{"formula": "La2RuCuZn4", "sg": "Amm2", "xc": "PET-MAD-S 1.6 (machine-learned potential)", "incompressibility [GPa]": 74}
{"formula": "KMg4As3", "sg": "P4/mmm", "xc": "AM05", "incompressibility [GPa]": 27}
{"formula": "ZrTi5AgIn intermetallic", "sg": "No. 25", "xc": "DFT (PBEsol)", "incompressibility [GPa]": 120}
{"formula": "In4S4TeSe", "sg": "C2/m", "xc": "PET-MAD-S 1.6 (machine-learned potential)", "incompressibility [GPa]": 48}